Compound, Symmetry, Functional, Maximum local spin moment [Bohr magnetons]
Mo3TiC2N2, "P3m1, trigonal", HSEsol, 0.423